Calculated properties

When wurtzite cadmium(II) selenide ((0001) plane strained biaxially by -0.8%) is calculated with PW91, the E_strain is 0.737 meV per atom and the half-trace of the in-plane stress tensor (compression negative) is -0.595 GPa.